First-principles data

K$_2$AgAuSe$_2$ (#187) by DFT-HSE06 → ΔH$_f$ -0.8 eV atom⁻¹